First-principles data

Compound & Space group & Case & Method & Remark & Density of states N(E) averaged over approximately EF ± 0.4 eV [states/eV per atom] \\
\hline
CaMg4Zr & P-6m2, No. 187 & - & LAK & - & 0.850 \\
Co3Ni3S3Sn4Te & Cm, No. 8 & - & r²SCAN & - & 0.605 \\
LiZn2O3 & C2/c & -2.4% uniaxial strain along [010], other dimensions held & r²SCAN & doubtful & 0.551 \\
MoSe8Ta2W & P3m1, No. 156 & +0.75% [11-20] uniaxial strain & LDA & - & 0.358 \\